Calculations on a Ca-for-Ga substitution (Ca_Ga) in beta-Ga2O3 (Wyckoff letter i, multiplicity 4, bonded to 6 O, mean bond length 2.00 Å) with r²SCAN yield a Bader charge of the Ca atom (defect charge +1) of 1.57 e.

Calculations on the band of the Hf-Cl stretch of Cl bonded to Hf (one mode per cell) at the reacting site after the step HfCl3* → HfCl2* + Cl* (earlier: HfCl4 dissociates at its bond to Cl) on bare m-HfO2(-111) (slab model with a cell area of 1.3 nm²) with GGA-PBEsol (remark: the product may have lower forms) yield a mean length of the stretching bonds of 2.328 Å.

With HISS, we obtain for a Si dangling bond (backed by three O) with added H near the interface of SiO2 on Si(001) under 1.5% biaxial compression (at a depth of 3.3 Å in amorphous SiO2 from interface 2) (remark: one site in one model; a lower structure may be missing; the same calculation in HSE06 missed its lab check) a passivation reaction energy (negative if exothermic) exchanging atoms with H2 molecules (Fermi level at mid-gap of Si) of -2.06 eV.

Calculations on Sb migration by the vacancy mechanism in OsAl (Pm-3m) (on Al's site, paired with a vacancy of Al) with optB86b-vdW on r2SCAN geometries (remark: not checked against measurements; in the lowest pair an atom of Os has filled the Al vacancy and left its own site empty) yield a solute-vacancy binding energy (positive if they attract) of 0.44 eV.

With transition-state theory on r2SCAN+rVV10, we obtain for the reaction Hf-O + CH3OH → Hf-OCH3 + H-O of one molecule with one Hf-O bond in amorphous HfSiO4 network (one typical reaction site, bond length 2.19 Å, first shell of the attacked Hf: 7 O, of the leaving O: 1 Si and 2 Hf at 87° and 136° to the bond) (remark: not checked against measurements; a learned potential made the glass; other bonds change too; the search is unsure in glasses with a metal; includes the molecule's move from another atom, where it may react more easily; the attacked bond doesn't fully break; no tunnelling or back reaction) a log10 of the rate constant in s⁻¹ (once the molecule is beside the bond, 400 °C) of -9.3 and a log10 of the rate constant in s⁻¹ (once the molecule is beside the bond, 900 °C) of -0.2.

Calculations on interstitial Pd in cubic BAs (F-43m) (in the growth that favours it most, with chemical potentials relative to the elements of -1.03 eV for Pd) with r2SCAN with HSE06 band edges (remark: a lower state may be missing; the defect may not keep this charge in a larger cell; not checked against measurements) yield a formation energy with Fermi level at valence band top (charge +1) of 5.65 eV.

With ωB97M-V/SMD//B3LYP-D4, we obtain for the aqueous oxidation of the Ge-Ge bond of GeH2(GeH3)-GeH3 (a cluster model of germanium) by HO2⁻ (4 further explicit waters, etchant at 1 mol/L, one-step oxidation) (remark: this method missed its lab check) an electronic energy of the reactant complex relative to the separated reactants of -28.0 kJ/mol and an electronic energy of the product complex relative to the separated reactants of -373.2 kJ/mol.

With collision-limit rate theory on ωB97M-V//ωB97X-D3(BJ), we obtain for the homogeneous gas reaction in which TiHI3 and AlH3 swap ligands to yield TiH2I2 and AlH2I (remark: not checked against measurements; no saddle was found, and the real rate may be far lower; the pair may be trapped as a complex) a log10 of an upper bound on the reaction probability per collision (100 °C, high-pressure limit) of -2.8, a log10 of an upper bound on the reaction probability per collision (200 °C, high-pressure limit) of -1.9, a log10 of an upper bound on the reaction probability per collision (300 °C, high-pressure limit) of -1.3 and a log10 of an upper bound on the reaction probability per collision (400 °C, high-pressure limit) of -0.8.

With LAK on r2SCAN geometries, we obtain for an O atom (bonded to 1 In and 3 Zn; 2.96 Å from the defect) at an O vacancy holding one H (charge -1; as H on metal; the missing O was bonded to 2 In and 2 Zn; nearest metals Zn at 1.8 Å, Zn at 2.0 Å, In at 2.3 Å, In at 2.7 Å and Zn at 3.4 Å) in a-InZnO (In:Zn = 1:5) (remark: such values missed their lab check; a learned potential made the glass; it may ionize in a larger cell; metals trap two of the electrons, and in HSE06 such forms are almost never as stable as charge +1) a quadrupole coupling C_Q of ¹⁷O of -2.93 MHz.

With PBEsol on rescaled r2SCAN geometries, we obtain for interstitial F (F_i) in hexagonal Ta2AlC (P63/mmc, No. 194) (lowest-energy site, F coordinated by 3 Al and 2 Ta, F from HF with H2 as by-product) (remark: not checked against measurements) a solution energy (without zero-point energy) of 0.63 eV and a solution energy (with zero-point energy from r2SCAN) of 0.56 eV.

Calculations on an O atom (bonded to 3 Ga at 1.88 to 1.92 Å) in non-crystalline In–Ga–Zn oxide with [In]:[Ga]:[Zn] = 1:3:6 (pristine, quenched model 8) with r²SCAN (remark: such values missed their lab check; a learned potential made the glass) yield a quadrupole coupling C_Q of ¹⁷O of 4.50 MHz and a field-gradient asymmetry η of 0.53.

With GGA-PBEsol, we obtain for antisite disorder in ScSi (Cmcm) (long-range order parameter 0.75, where 1 is ordered and 0 random) (remark: the lattice partly rebuilt itself on relaxing; a cell changed shape, which a film might not allow; not fully relaxed) a density of 3.33 g/cm³ and a volume change from the perfect crystal with as many sites (uncertain by 0.5 points or more) of 3.0 %.